Computed values

When O⁻ production by DEA to gas-phase SbOF$_{2}$ with SbF$_{2}$ as the neutral fragment is calculated with ωB97M-V//ωB97X-D3(BJ) (remark: not checked against measurements), the thermochemical threshold energy at 0 K is 1.69 eV. We ran PBE0-D3(BJ)//ωB97X-D3(BJ) on the gas-phase ion-pair formation e⁻ + BMeF → BMe⁺ + F⁻ + e⁻ (remark: not checked against measurements) and found that its thermochemical threshold energy at 0 K is 11.46 eV. We ran r²SCAN-D4//ωB97X-D3(BJ) on dissociative ionization of gaseous OsCl$_{3}$ into OsCl$_{2}$ + Cl⁺ + 2 e⁻ by electron impact (remark: not checked against measurements) and found that its thermochemical threshold energy at 0 K is 16.70 eV. We ran r²SCAN-D4//ωB97X-D3(BJ) on the gas-phase dissociative electron attachment e⁻ + Mg(EtCp) → Mg + EtCp⁻ (remark: not checked against measurements) and found that its thermochemical threshold energy at 0 K is 0.43 eV.